Simulation summary

[DFT (LDA)] Li2BaSbP (space group I4mm): formation energy = -0.88 eV/atom
[DFT-PBEsol] BaIn2P2 (space group P63/mmc): formation energy = -0.61 eV/atom
[vdW-DF-cx] Y2BC3 (space group Imm2) (remark: doubtful: it includes the strain energy of another functional's geometry): formation energy = 0.00 eV/atom
[rVV10] Hf3TaS6Se2 (space group C2/m): formation energy = -1.43 eV/atom